DFT results

According to DFT (r2SCAN), MgZrZn in P4/nmm (+3% shear strain between [100] and [001]) has a mean distance to the closest neighbouring atom of 2.832 angstrom, a d_min(Mg–first shell) of 2.785 angstrom and a longest Mg bond length in the first coordination shell of 3.216 angstrom.

At the DFT-PBEsol level, perovskite potassium zinc trifluoride in Pm-3m ((110) in-plane biaxial strain of +2.4%, no out-of-plane cell relaxation) shows a mean distance to the closest neighbouring atom of 2.222 angstrom, a d_min(K–first shell) of 2.870 angstrom and a longest K bond length in the first coordination shell of 2.938 angstrom.

At the DFT (r2SCAN) level, Sc₃Al in Pm-3m (fixed Sc₃Sn cell) shows a mean distance to the closest neighbouring atom of 3.188 angstrom and an average Al-site bond length (12 nearest neighbors) of 3.188 angstrom.

According to r2SCAN+rVV10, Sn₃SSe₂Te₃ in P3m1 (fixed Pt₃SSe₂Te₃ cell) has a mean distance to the closest neighbouring atom of 2.720 angstrom and an average Sn-site bond length (6 nearest neighbors) of 2.751 angstrom.